Q: What does ωB97X-D3(BJ) give for the gas-phase insertion TiBr4 + SiCl2 → Ti(SiBrCl2)Br3?
A: The transition-state entropy at 298 K and 1 bar (relative to the separated reactants, singlet path) is -163.3 J/(mol K) and the zero-point contribution to the transition-state enthalpy (relative to the separated reactants, singlet path) is 1.9 kJ/mol.

Task: estimate the ωB97X-D3(BJ) result for the gas-phase ligand exchange Rh(MeCp)(chd) + AlH3 → RhH(chd) + AlH2(MeCp) (chd: 1,3-cyclohexadiene).
Answer: entropy of the singlet transition state for step 1 of 2 relative to the separated reactants at 298 K and 1 bar -159.3 J/(mol K) and ZPE(TS) − ΣZPE(separated reactants) for step 1 of 2 on the singlet path 5.8 kJ/mol

Task: estimate the ωB97X-D3(BJ) result for the gas-phase ligand exchange Rh(acac)(cod) + BH3 → RhH(cod) + BH2OC(CH3)(CHC(CH3)(O)) (acac: acetylacetonate, cod: 1,5-cyclooctadiene).
Answer: entropy of the singlet transition state for step 2 of 2 relative to the separated reactants at 298 K and 1 bar -148.2 J/(mol K) and ZPE(TS) − ΣZPE(separated reactants) for step 2 of 2 on the singlet path 11.4 kJ/mol

Q: What does ωB97X-D3(BJ) (ωB97X-V for some structures) give for the gas-phase protolysis Ni(acac)2 + N2H4 → Ni(NH2NH)(acac) + Hacac (Hacac: acetylacetone (enol), acac: acetylacetonate) (remark: a ground state's spin is unsure; spin-contaminated)?
A: The entropy of the singlet transition state for step 2 of 2 relative to the separated reactants at 298 K and 1 bar is -180.5 J/(mol K) and the ZPE(TS) − ΣZPE(separated reactants) for step 2 of 2 on the singlet path is -4.8 kJ/mol.

Q: What does ωB97X-D3(BJ) give for the gas-phase silylation Ru(MeCp)2 + SiH4 → Ru(MeCp)(SiH3) + MeCpH (MeCpH: 1-methylcyclopentadiene)?
A: The entropy of the singlet transition state for step 1 of 2 relative to the separated reactants at 298 K and 1 bar is -140.5 J/(mol K) and the ZPE(TS) − ΣZPE(separated reactants) for step 1 of 2 on the singlet path is 4.8 kJ/mol.

Task: estimate the ωB97X-D3(BJ) result for the gas-phase ligand exchange Cu(Me-amd) + BH3 → CuH + BH2N(C(CH3)(NCH3))(CH3) (Me-amd: N,N'-dimethylacetamidinate).
Answer: entropy of the singlet transition state for step 2 of 2 relative to the separated reactants at 298 K and 1 bar -166.0 J/(mol K) and ZPE(TS) − ΣZPE(separated reactants) for step 2 of 2 on the singlet path 12.2 kJ/mol

Task: estimate the ωB97X-D3(BJ) result for the ligand-exchange reaction WF<sub>6</sub> + Al(N(CH<sub>3</sub>)<sub>2</sub>)3 → W(N(CH<sub>3</sub>)<sub>2</sub>)F<sub>5</sub> + Al(N(CH<sub>3</sub>)<sub>2</sub>)2F in the gas phase.
Answer: entropy of the singlet transition state for step 1 of 2 relative to the separated reactants at 298 K and 1 bar -164.9 J/(mol K) and ZPE(TS) − ΣZPE(separated reactants) for step 1 of 2 on the singlet path 3.0 kJ/mol

Task: estimate the ωB97X-D3(BJ) result for the gas-phase conversion of TaI<sub>5</sub> to Ta(NH<sub>2</sub>NH)I<sub>4</sub> via protonolysis by N<sub>2</sub>H<sub>4</sub> with release of HI.
Answer: entropy of the singlet transition state for step 2 of 2 relative to the separated reactants at 298 K and 1 bar -168.7 J/(mol K) and ZPE(TS) − ΣZPE(separated reactants) for step 2 of 2 on the singlet path -8.8 kJ/mol